At the HSE06 level, the hydrogen–oxygen-vacancy complex in the vicinity of the Si(001)–HfO2 interface (6.5 Å from the upper (001) face of Si, interface 1, into amorphous HfO2) (remark: one site in one model; not checked against measurements) shows a binding energy (positive if bound) relative to interstitial H 6.9 Å into the amorphous HfO2 (Fermi level at the CBM of Si) of 1.80 eV.